Calculated properties

Q: What does HISS give for MnFe8Pd2Ni (Pmm2) (-1.2% uniaxial strain along [001])?
A: The density of states within about 0.4 eV of the Fermi level is 0.257 states/eV per atom, the spin polarisation near the Fermi level is -35.38 % and the largest spin moment on one atom is 3.790 μB.